Simulation summary

Crystal  System  Method  Remark  Energy change on moving the solute from a substitutional site in bulk Rh to the segregation site [eV]
Cu-doped Σ3 (112)[1-10] symmetric tilt grain boundary of fcc Rh  substitutional at a Rh site 0.5 Å from the GB plane, one solute per 0.71 nm²  r2SCAN  this method missed its lab check  -0.08